compound & symmetry & case & functional & remark & result \\
\hline
gaseous HCl & - & name: hydrogen chloride & PBE0-D3(BJ)//ωB97X-D3(BJ) & not checked against measurements; the ion is at best metastable & EA_ad (anion is a loosely bound fragment complex) -0.53 eV; anion vertical detachment energy (anion consists of loosely bound fragments) 2.29 eV \\
decomposition of the RuO adsorbate to Ru and O adatoms on ruthenium (10-15) & - & - & harmonic transition-state theory on r²SCAN+rVV10//rev-vdW-DF2 & the same calculation in rev-vdW-DF2 missed its lab check on barriers & log10(k1/s⁻¹), forward step, T = 200 °C 3.8; log10(k1/s⁻¹), forward step, T = 300 °C 5.4; log10(k1/s⁻¹), forward step, T = 400 °C 6.6; base-10 logarithm of the per-site reverse rate constant in s⁻¹ at 300 °C and unit coverages 4.9 \\
amorphous GaZnO_x (Ga/Zn = 2/1) & - & Zn atom (neighbours O at 1.87, 1.91, 2.08 and 2.10 Å; nearest metal Ga at 2.68 Å; 2.24 Å from the defect) at interstitial H (charge +1; as a hydroxyl; nearest metals Zn at 2.2 Å, Zn at 2.4 Å, Zn at 2.5 Å, Ga at 2.7 Å and Zn at 2.9 Å) & HSE06 ΔSCF on r²SCAN geometries & not checked against measurements; a learned potential made the glass; without the cell's charged background, about 0.2 eV higher per unit of positive charge & Zn 2p core-level binding energy shift relative to the Zn average in the defect-free film 0.56 eV \\
cubic C & Fd-3m, #227 & substitutional Ag atom (AgC), global-minimum configuration found for each charge state & DFT-HSE06 & the spin is unsure & (0/1-) CTL above the VBM 3.37 eV; pressure coefficient of the (0/-1) charge transition level with respect to the valence band edge 3 meV/GPa; pressure coefficient of EC − ε(0/-1) 2 meV/GPa \\